Calculated properties

r²SCAN+rVV10 gives KAuS (Cmcm, orthorhombic) a dn_avg/dP of 49.51 10⁻³ per GPa, a stress-optical constant C_max of 36.77 per TPa, a maximum M2 (longitudinal acoustic mode) of 122.7 10⁻¹⁵ s³/kg and a maximum Brillouin figure of merit n⁷p²/(ρv) of 1272.3 10⁻⁹ m² s/kg.
r²SCAN+rVV10 gives matlockite-type CaBrF a dn_avg/dP of 26.30 10⁻³ per GPa, a stress-optical constant C_max of 13.6 per TPa, a maximum M2 (longitudinal acoustic mode) of 42.77 10⁻¹⁵ s³/kg and a maximum Brillouin figure of merit n⁷p²/(ρv) of 242.7 10⁻⁹ m² s/kg.
r²SCAN+rVV10 gives zircon-type ScVO4 (I41/amd) a dn_avg/dP of 1.44 10⁻³ per GPa, a stress-optical constant C_max of 11.66 per TPa, a maximum M2 (longitudinal acoustic mode) of 1.70 10⁻¹⁵ s³/kg and a maximum Brillouin figure of merit n⁷p²/(ρv) of 214 10⁻⁹ m² s/kg.
r²SCAN+rVV10 gives Rb₂(N₃)Br (P4/mbm, tetragonal) a dn_avg/dP of 21.06 10⁻³ per GPa, a stress-optical constant C_max of 9.5 per TPa, a maximum M2 (longitudinal acoustic mode) of 10.16 10⁻¹⁵ s³/kg and a maximum Brillouin figure of merit n⁷p²/(ρv) of 191 10⁻⁹ m² s/kg.